Simulation summary

We ran r²SCAN+rVV10 on Rb2La2ZnTe5 (Cmcm) and found that its net magnetic moment is 0.00 μB per atom.